- MgCuNiF6 (space group P-31c): r2SCAN largest on-site spin moment 1.780 μB
- La3FePbO8 (space group Cmcm): PBE+U largest on-site spin moment 4.170 μB
- EuLaCo2Ge4 (space group Immm): PBE+U largest on-site spin moment 6.640 μB
- MnSe (space group I-4m2): revPBE largest on-site spin moment 4.091 μB
- manganese sulfide (space group P6_3/mmc), on the lattice of MnSe: LDA largest on-site spin moment 3.375 μB [expt.: unstrained MnS (α, Fm-3m): ordered moment 5 μB (for Mn, low temperature, neutron diffraction)]
- Mg2MnGaAl2 (space group C2/m): PBE largest on-site spin moment 2.000 μB
- LiVF4 (space group I4_1md), +3.6% biaxial strain in the (100) plane: PBE largest on-site spin moment 1.908 μB
- Ta2Cr3Si (space group P6_3/mmc): PBE largest on-site spin moment 0.000 μB